Crystal & Space group & Theory & Result \\
\hline
KNa2AcI6 & #146 & r²SCAN+rVV10 & mean atoms-in-molecules (AIM) charge on K 0.84 e; mean atoms-in-molecules (AIM) charge on Na 0.87 e; mean atoms-in-molecules (AIM) charge on Ac 2.07 e; mean atoms-in-molecules (AIM) charge on I -0.77 e \\
ScTiN2 & P4/mmm & r²SCAN & bulk resistivity times mean free path along the axis where the product is largest 10.5 ×10⁻¹⁶ Ω m² \\